Simulation summary

HSE06 on r2SCAN geometries predicts that an In atom (bonded to 6 O; 3.76 Å from the defect) at an O vacancy (charge 0; the missing O was bonded to 3 In; nearest metals In at 1.7 Å, In at 2.0 Å, In at 2.1 Å, In at 3.7 Å and In at 3.7 Å) in indium gallium oxide (amorphous, 3 In per 1 Ga) (remark: such values missed their lab check, which had only other elements; a learned potential made the glass; the structure isn't a minimum in HSE06; it may ionize in a larger cell) has a quadrupole coupling constant C_Q of ¹¹⁵In of 185 MHz.
harmonic transition-state theory on RPBE//rev-vdW-DF2 gives H$_2$O* ⟶ OH* + H* at the Si-terminated (011) facet of PtSi (lattice constants b < a < c) a log10 of the forward rate coefficient in s⁻¹ at 200 °C of 9.8, a log10 of the forward rate coefficient in s⁻¹ at 300 °C of 10.2, a log10 of the forward rate coefficient in s⁻¹ at 400 °C of 10.5, a log10 of the backward rate constant in site⁻¹ s⁻¹ at 300 °C and unit coverages of -4.8 and a log10 of the reaction probability per incident gas molecule at 300 °C of -4.3.
r2SCAN + T-matrix and Boltzmann transport predicts that a B substitutional on As (B$_\text{As}$) in zinc-blende GaAs [F$\bar{4}$3m] (defects of charge -2 at 1 × 10²⁰ cm⁻³, no scattering by free electrons or holes) (remark: this method missed its lab check on dopants that give free carriers; the defect's scattering is probably a little low) has a κ$_{lat}$ at 300 K with the defect modeled as a pure force-constant perturbation of 34.5 W m-1 K-1.
PBEsol gives the band of the Ge-H stretch of GeH bonded to Ge and two Si (one mode per cell) at the reacting site after the step Si-H* + MoO2Cl2 → Si-MoO2Cl* + HCl on Si0.5Ge0.5(100)-(2×1), with one H on each dimer atom (1.2 nm² cell) (remark: not checked against measurements; one random arrangement of the alloy; the product may have lower forms; rough, from few k-points) an I$_{IR}$ per cell (in-plane, x + y) of 61 km/mol.
r2SCAN gives the (30$\bar{3}$4) symmetric tilt boundary about the [1$\bar{2}$10] axis in hexagonal close-packed Ru a largest interstitial void radius, measured to the nearest nucleus of 2.23 Å.
RPBE on rescaled rev-vdW-DF2 geometries predicts that Ni in place of one Si atom 4.9 Å below the Ni/Si-terminated NiSi(111) surface (b < a < c setting) (remark: the same calculation in rev-vdW-DF2 missed its lab check on pure metals) has an energy of substituting an atom from ferromagnetic solid nickel for silicon, with the removed atom going to solid silicon of 1.31 eV.
PBEsol on r2SCAN geometries predicts that substitutional Mo on the Ta site in amorphous Ta$_{36}$Si$_{14}$N$_{50}$ (site-averaged) (remark: not checked against measurements; a learned potential made the glass; only 1 site gave a value; sites were chosen for an easy hop of the host's atom) has an E$_{bind}$ to an adjacent Ta vacancy (> 0 for attraction) of -0.81 eV.
harmonic transition-state theory on optB88-vdW//rev-vdW-DF2 gives H abstraction from adsorbed cyclo[CH(CH$_2$CH$_3$)CH$_2$CH$_2$CH$_2$CH$_2$] giving adsorbed cyclo[C(CH$_2$CH$_3$)CH$_2$CH$_2$CH$_2$CH$_2$] and adsorbed H on Ru/Si-terminated CsCl-type RuSi(110) (remark: the same calculation in rev-vdW-DF2 missed its lab check on barriers) a log10 of the forward rate coefficient in s⁻¹ at 200 °C of -2.5, a log10 of the forward rate coefficient in s⁻¹ at 300 °C of 0.1, a log10 of the forward rate coefficient in s⁻¹ at 400 °C of 1.9, a log10 of the backward rate constant in site⁻¹ s⁻¹ at 300 °C and unit coverages of 5.3 and a log10 of the reaction probability per incident gas molecule at 300 °C of -9.9.
HSE06 on r2SCAN geometries predicts that an O atom (neighbours Zn at 1.84 Å (which has 4 O), Zn at 1.84 Å (4 O), In at 2.11 Å (4 O); H at 2.26 Å; 2.26 Å from the defect) at an O vacancy holding one H (charge -1; as H on metal; the missing O was bonded to 1 In and 3 Zn; nearest metals In at 1.4 Å, Zn at 1.8 Å, Zn at 2.1 Å, Zn at 2.7 Å and Zn at 3.3 Å) in indium zinc oxide (amorphous, 1 In per 3 Zn) (remark: such values missed their lab check; a learned potential made the glass; it may ionize in a larger cell; metals trap two of the electrons, and in HSE06 such forms are almost never as stable as charge +1) has a C_Q (e²qQ/h) of ¹⁷O of 5.96 MHz and an EFG asymmetry parameter η of 0.22.
HSE06 gives an O vacancy near the interface of SiO$_2$ on Si$_{0.75}$Ge$_{0.25}$(001) strained to Si (0.9 Å into the Si0.75Ge0.25 from interface 1, total charge 0, reaction: Si-Si + H2 → Si-H + H-Si) (remark: one path at one site in one model; not checked against measurements) a saddle-point energy relative to the neutral site and H$_2$ at infinite separation of 1.65 eV and an E$_{FS}$ relative to neutral site + H$_2$(g) of -0.42 eV.
ωB97M-V//PBE0-D3(BJ) gives the gas-phase reaction CoCl2(tmeda) → CoCl2 + tmeda (tmeda: tetramethylethylenediamine) (remark: not checked against measurements; unsure, as CCSD(T) disagrees) a bond strength as the dissociation enthalpy at T = 298 K of 213.7 kJ/mol, a Δ$_r$G (298 K, 1 bar) of 162 kJ/mol, a Δ$_r$G (500 K, 1 bar) of 127 kJ/mol and a Δ$_r$G (700 K, 1 bar) of 92 kJ/mol.
ωB97M-V/C-PCM//B3LYP-D4 predicts that the oxidative attack of peracetic acid on the Ge–Si bond of Ge(OH)$_2$F–SiH$_3$ (a cluster mimicking SiGe) in aqueous medium (stepwise oxidative pathway, 1 M etchant, 3 added explicit waters) (remark: this method missed its lab check; a lower path may exist; ωB97M-V's barriers for Ge and SiGe are far above those from measured etch rates) has a ΔG‡ at 25 °C (maximum rise in G from the reactants or any prior minimum) of 77.4 kJ/mol and a log10 k (Eyring, per bond, k in s⁻¹, 25 °C, 1 M etchant) of -0.8.
harmonic transition-state theory on r2SCAN+rVV10//rev-vdW-DF2 gives the reaction Ir(cod)(Cp)* + O* → Ir(cyclo[CCH2CH2CHCHCH2CH2CH])(Cp)* + OH* on Ir(111) (cod: 1,5-cyclooctadiene) (remark: the same calculation in rev-vdW-DF2 missed its lab check on barriers; a lower path, on which other bonds change too, may exist) a log10 of the forward rate constant in site⁻¹ s⁻¹ at 200 °C and unit coverages of 6.3, a log10 of the forward rate constant in site⁻¹ s⁻¹ at 300 °C and unit coverages of 7.5, a log10 of the forward rate constant in site⁻¹ s⁻¹ at 400 °C and unit coverages of 8.4 and a log10 of the backward rate constant in site⁻¹ s⁻¹ at 300 °C and unit coverages of -14.7.
transition-state theory on HSE06-D3(BJ)//r2SCAN+rVV10 gives the reaction N-H* + SiMe3(NMe2) → N-SiMe3* + HNMe2 (SiMe3(NMe2) = (dimethylamino)trimethylsilane) on aminated m-HfO$_2$(001) (3.8 μ-NH$_2$ and 3.8 μ-OH per nm²) (at a gas pressure of 10 Pa, in a 1.06 nm² simulation cell) (remark: r2SCAN+rVV10 missed its lab check on sticking probabilities; a lower path may exist; the slab has a lower form) a log10(net TOF / s⁻¹) at 150 °C, without competing reactions of -12.1, a log10(net TOF / s⁻¹) at 250 °C, without competing reactions of -10.3, a log10(net TOF / s⁻¹) at 350 °C, without competing reactions of -9.0 and a log10(net TOF / s⁻¹) at 450 °C, without competing reactions of -8.1.
ωB97M-V//ωB97X-D3(BJ) predicts that the gas-phase dissociation Ir(hfac)(CO)⁻ → Ir(CO)⁻ + hfac (hfac: hexafluoroacetylacetonato) (remark: not checked against measurements) has a 0 K dissociation energy of 5.21 eV.
HSE06 + Boltzmann transport with a constant mean free path gives L10 NbIr (geometry optimized at the r²SCAN level) (remark: the same calculation in r2SCAN missed its lab check; the lattice has imaginary phonons at 295 K in one or more functionals) a n$_H$(295 K) from the magnitude of the mean Hall coefficient of 8.64 ×10²² cm⁻³ and a Hall mobility per nm of mean free path at 295 K of 1.20 cm²/Vs.
HSE06-D3//r2SCAN+rVV10 gives Ru(EtCp)2 adsorbed on Ge(100)-(2×1), with one H on each dimer atom (coverage 0.78 per nm², intact) (remark: not checked against measurements) a ΔE$_{ads}$ (negative means binding) of -0.83 eV.
PBEsol gives Sc on In's site in zinc-blende InAs [F-43m] (neutral) (remark: the host's gap nearly or wholly closes in this functional) an onsite force constant Φ$_{ii}$ of the scandium atom along any direction of 8.4 eV/Å².
transition-state theory on HSE06-D3(BJ)//r2SCAN+rVV10 predicts that the reaction [C6H5S]* + MoO2Cl2 → Cl* + [C6H5S]MoO2Cl at a full inhibitor layer of benzenethiol (bound by PhSH + OH* → C6H5S* + H2O; 2.7 per nm²) on amorphous Al2O3 with 7.2 OH per nm² (1.11 nm² cell, gas at 10 Pa) (remark: not checked against measurements; from a constrained structure, not a true saddle; one patch of a glass that a learned potential made; the slab has a lower form; with estimated vibrations) has an Arrhenius activation energy of the surface reaction starting from the adsorbed state at 400 °C of 0.33 eV, a log10[k(400 °C)/s⁻¹] for the adsorbed precursor state reacting of 10.8, a log10 of the reverse rate constant in s⁻¹ at 400 °C of 8.6 and a lg of the reactive collision probability at the surface at 400 °C of 0.0.
transition-state theory on rev-vdW-DF2//r2SCAN+rVV10 predicts that trichloro(propyl)silane adsorbed on methyl-terminated amorphous SiO$_2$ with residual OH (2.8 Si-CH$_3$ and 1.4 OH per nm²), a model of SiOCH (A = 1.45 nm² per cell) (remark: not checked against measurements; one patch of a glass that a learned potential made; the slab may have a lower form) has an Arrhenius E$_a$ for molecular desorption at 250 °C of 0.52 eV, a log10[k$_{des}$,mol (s⁻¹)] at 150 °C of 11.2 and a log10[k$_{des}$,mol (s⁻¹)] at 250 °C of 12.4.
r2SCAN+rVV10//rev-vdW-DF2 predicts that the reaction MoHF4* → MoF4* + H* on Mo(110) (remark: the same calculation in rev-vdW-DF2 missed its lab check) has a reaction barrier measured from the adsorbed reactant of 0.03 eV.
r2SCAN+rVV10 gives the reaction HfCl4 → HfCl3* + Cl* at a full inhibitor layer of dichlorodimethylsilane (bound by SiMe2Cl2 → SiC2H6* + 2 Cl*; 2.0 per nm²) on W(110) (clean surface) (A = 1.48 nm² per cell) (remark: not checked against measurements; the inhibitors move aside, over an unknown barrier) a ΔE, separated reactants → adsorbed products of -0.90 eV.
HSE06 predicts that polar Pca2₁ HfO$_2$ containing Cd on 3.12% of cation sites together with compensating O-site vacancies on 1.56% of O sites (relaxed lattice parameters and positions (zero stress), one Hf$_{31}$CdO$_{63}$ SQS, no configurational averaging) (remark: not checked against measurements) has a mean optical dielectric constant of 4.39.
ωB97M-V/C-PCM//B3LYP-D4 with no outer waters gives the complex formation equilibrium NH$_2$OH + [Ru(H$_2$O)$_6$]²⁺ ⇌ [Ru(NH$_2$OH)(H$_2$O)$_5$]²⁺ + H$_2$O in aqueous medium (ligand, in any protonation state: hydroxylamine) (remark: the same calculation in ωB97M-V/SMD missed its lab check) a decadic logarithm of the complexation constant at 25 °C of 8.8.